O5Pb3 (space group Cmce) was studied in r2SCAN, where its first-neighbor distance r(Pb–O) equals 2.06 Å.

Within r2SCAN+rVV10, C4H7LiO2 (space group P21/c) is found to have a first-neighbor distance r(H–C) of 1.09 Å, a first-neighbor distance r(C–O) of 1.26 Å and a first-neighbor distance r(Li–O) of 1.90 Å.

PtRu3 (space group P-6m2) was studied in r2SCAN, where its distance between nearest ruthenium atoms equals 2.59 Å and its distance between nearest platinum atoms equals 2.72 Å.

Br6Cs2InTl3 (space group C2/m) was studied in r2SCAN+rVV10, where its first-neighbor distance r(Tl–Br) equals 3.26 Å, its first-neighbor distance r(In–Br) equals 3.29 Å and its first-neighbor distance r(Cs–Br) equals 3.51 Å.

Hf2N2Rh (space group I4/mmm) was studied in r2SCAN, where its first-neighbor distance r(Rh–N) equals 2.10 Å and its first-neighbor distance r(Hf–N) equals 2.22 Å.

Cu2PdTe4 (space group Imma) was studied in r2SCAN, where its first-neighbor distance r(Cu–Te) equals 2.53 Å and its first-neighbor distance r(Pd–Te) equals 2.70 Å.

Within r2SCAN, GaIn2La8 (space group Immm) is found to have a first-neighbor distance r(La–Ga) of 3.11 Å, a distance between nearest lanthanum atoms of 3.31 Å and a first-neighbor distance r(La–In) of 3.37 Å.

Al2La3NiO9 (space group P321) was studied in r2SCAN+U, where its first-neighbor distance r(Al–O) equals 1.90 Å, its first-neighbor distance r(Ni–O) equals 1.94 Å and its first-neighbor distance r(La–O) equals 2.47 Å.

BaIn2GaGe (space group Imm2) was studied in r2SCAN, where its first-neighbor distance r(In–Ge) equals 2.71 Å, its first-neighbor distance r(Ga–Ge) equals 2.83 Å and its first-neighbor distance r(Ba–Ga) equals 3.51 Å.

B2Fe2O7Pb (space group R32) was studied in r2SCAN+U, where its first-neighbor distance r(B–O) equals 1.37 Å, its first-neighbor distance r(Fe–O) equals 1.78 Å and its first-neighbor distance r(Pb–O) equals 2.57 Å.

Within r2SCAN, cadmium pyrovanadate (space group P-1) is found to have a first-neighbor distance r(V–O) of 1.67 Å and a first-neighbor distance r(Cd–O) of 2.24 Å.

AsK2 (space group R-3m) was studied in r2SCAN+rVV10, where its distance between nearest arsenic atoms equals 2.57 Å and its first-neighbor distance r(K–As) equals 3.19 Å.

Within r2SCAN, Ag3STe (space group R-3) is found to have a distance between nearest sulfur atoms of 2.08 Å, a first-neighbor distance r(Ag–S) of 2.56 Å and a first-neighbor distance r(Ag–Te) of 2.82 Å.

Within r2SCAN, AuCaGa6 (space group P4/mmm) is found to have a distance between nearest gallium atoms of 2.43 Å, a first-neighbor distance r(Au–Ga) of 2.63 Å and a first-neighbor distance r(Ca–Ga) of 3.34 Å.

Within r2SCAN, Hf4AlC2Te (space group P-6m2) is found to have a first-neighbor distance r(Hf–C) of 2.29 Å, a first-neighbor distance r(Hf–Te) of 2.92 Å and a first-neighbor distance r(Hf–Al) of 3.01 Å.

Within r2SCAN+rVV10, Ba4BiBr3 (space group Cmmm) is found to have a first-neighbor distance r(Ba–Br) of 3.35 Å and a first-neighbor distance r(Ba–Bi) of 3.38 Å.

Within r2SCAN+U, Co3F12K4 (space group C2/m) is found to have a first-neighbor distance r(Co–F) of 1.84 Å and a first-neighbor distance r(K–F) of 2.65 Å.

Ca2GaSi3 (space group Fmmm) was studied in r2SCAN, where its distance between nearest silicon atoms equals 2.32 Å, its first-neighbor distance r(Ga–Si) equals 2.37 Å, its first-neighbor distance r(Ca–Si) equals 3.17 Å and its first-neighbor distance r(Ca–Ga) equals 3.20 Å.

Within r2SCAN, stannite-type Cu2FeGeS4 is found to have a first-neighbor distance r(Ge–S) of 2.26 Å, a first-neighbor distance r(Cu–S) of 2.28 Å and a first-neighbor distance r(Fe–S) of 2.32 Å.

Within r2SCAN, NNiPU (space group P4/nmm) is found to have a first-neighbor distance r(Ni–P) of 2.24 Å and a first-neighbor distance r(U–N) of 2.24 Å.

Mg5SnZn4 (space group P4/mmm) was studied in r2SCAN, where its first-neighbor distance r(Mg–Zn) equals 2.82 Å and its first-neighbor distance r(Mg–Sn) equals 3.22 Å.

Within r2SCAN, Ti9ZnAl2 (space group P4/mmm) is found to have a distance between nearest titanium atoms of 2.84 Å, a first-neighbor distance r(Ti–Zn) of 2.84 Å and a first-neighbor distance r(Ti–Al) of 2.85 Å.

Pr3TaO7 (space group Cmcm) was studied in r2SCAN, where its first-neighbor distance r(Ta–O) equals 1.99 Å and its first-neighbor distance r(Pr–O) equals 2.33 Å.

Within r2SCAN, Pt2Rh (space group I4/mmm) is found to have a first-neighbor distance r(Rh–Pt) of 2.74 Å.